## orthorhombic RuB2, aluminum dissolved at low concentration
r²SCAN results
E_sol(Al_Ru): 0.62 eV
solution energy of Al on the Ru site at saturation: 1.31 eV
volume change per Al atom substituting for Ru: -0.7 Å³
Eb(Al_Ru–vacancy): 0.20 eV